Calculated properties

| formula | symmetry | case | theory | result |
|---|---|---|---|---|
| rhombohedral Bi2CdS4 | R-3m, #166 | - | r2SCAN+D4 | density 6.37 g/cm³ |
| tetragonal HfZrAl6 | P4/mmm, #123 | spin-orbit: if heavy | the Boltzmann equation for a metal (on r2SCAN's electron-phonon coupling, with PBEsol's spin-orbit correction) | phonon-limited resistivity at 300 K in r2SCAN, with any correction for spin-orbit coupling 10.99 μΩ cm; phonon-limited resistivity at 300 K along the best direction in r2SCAN, with any correction for spin-orbit coupling 10.45 μΩ cm; ratio of the highest to the lowest resistivity by direction in r2SCAN, with any correction for spin-orbit coupling 1.17; mean free path of electrons at 300 K in r2SCAN, with any correction for spin-orbit coupling 15.4 nm; Drude lifetime of the electrons at 300 K in r2SCAN, with any correction for spin-orbit coupling 19.8 fs; resistivity at 300 K of a square wire 8 nm wide in r2SCAN, with any correction for spin-orbit coupling 31.2 μΩ cm |
| cubic LiTiRhSi | F-43m, #216 | - | r²SCAN | density 5.90 g/cm³; energy above competing phases -68 meV/atom; cohesive energy 4.93 eV/atom |
| monoclinic ZrMo2O8 | C2/c, #15 | - | HSE | magnetic moment 0.00 μB/atom |